DFT results

formula & symmetry & method & heat of formation [eV per atom] & experimental value \\
\hline
xenotime YPO4 & I41/amd & r2SCAN0 & -3.4 & - \\
gamma′-Fe4N & Pm-3m, No. 221 & revTPSS & 0.0 & formation enthalpy = -0.0221 eV/atom (298 K) \\